Simulation summary

Formula & System & Theory & Remark & Weight of the assigned motion in the band [%] \\
\hline
a-SiO$_2$ (4.1 OH/nm²) & band of the symmetric Si-O stretch of O bonded to two Si (mixed with the rock of CH3 bonded to Si; motion of the slab's own bonds; 2 modes per cell) at the reacting site after the step O-H* + O-SiMe2(NMe2)* → (O)2SiMe2* + HNMe2 (earlier: SiMe2(NMe2)2 binds at O-H and loses NMe2 as HNMe2), cell area 1.5 nm² & r²SCAN+rVV10 & one small patch, and a learned potential made the glass; the product may have lower forms; less sure, as it couples to atoms that were held & 43 \\